Simulation summary

crystal & symmetry & case & theory & result \\
\hline
La3Si2N3O4 & I-4m2 & neutral N interstitial, 60-atom cell & B3LYP & calculated largest energy gap near the Fermi level 2.319 eV; calculated energy gap between occupied and unoccupied states 2.319 eV; M_tot per cell 1 Bohr magnetons; maximum spin magnetic moment on a single atom 0.226 Bohr magnetons \\
Hf3ZrO8 & Amm2 & - & r2SCAN+rVV10 & calculated largest energy gap near the Fermi level 4.970 eV; calculated energy gap between occupied and unoccupied states 4.970 eV \\
RbBrCl2 & R-3m & - & HSE06 hybrid DFT & calculated largest energy gap near the Fermi level 3.624 eV; calculated energy gap between occupied and unoccupied states 3.624 eV \\
Mg2AgInSe4 & I-42m & - & r2SCANh & calculated largest energy gap near the Fermi level 2.334 eV; calculated energy gap between occupied and unoccupied states 2.334 eV \\